DFT results

With MGGAC, we obtain for SnZr3(001) (Cmcm, No. 63) (t_film = 7.7 Å) a density of states within about 0.2 eV of the Fermi level of 1.154 states/eV per atom.
With MVS, we obtain for CuIrMg3(110) (Cmcm, No. 63) (t_film = 8.6 Å) (remark: doubtful) a density of states within about 0.2 eV of the Fermi level of 0.341 states/eV per atom.
Calculations on WNbB(100) (Cmcm, No. 63) (t_film = 8.1 Å) with HSE yield a density of states within about 0.2 eV of the Fermi level of 0.525 states/eV per atom.
With HISS, we obtain for a 2D sheet of VHfS2Se2 (C2/m, No. 12) (2-layer stack) a density of states within about 0.2 eV of the Fermi level of 0.232 states/eV per atom, a spin polarisation near the Fermi level of 62.50 % and a largest spin moment on one atom of 1.768 μB.
Calculations on Zr2ScN3(10-10) (P-3m1, No. 164) (t_film = 5.5 Å) with TM yield a density of states within about 0.2 eV of the Fermi level of 0.553 states/eV per atom.
Calculations on AlCuNb (I4mm, No. 107) with BEEF-vdW yield a density of states within about 0.2 eV of the Fermi level of 0.434 states/eV per atom and a mean Fermi velocity of 4.708 10⁵ m/s.
Calculations on Cr4AuGeC2 (P-6m2) with GGA-PBEsol yield a density of states within about 0.2 eV of the Fermi level of 0.959 states/eV per atom, a shear modulus (Hill average) of 88.29 GPa, a Young's modulus (Hill average) of 233.9 GPa, an elastic constant C11 of 354.2 GPa, an elastic constant C12 of 150.8 GPa and an elastic constant C13 of 158.8 GPa.
With r²SCAN, we obtain for a (100) film of CaNiCN (about 9 Å thick (on the ordered crystal's own axes), with Sr for the outermost Ca) a density of states within about 0.2 eV of the Fermi level of 0.458 states/eV per atom.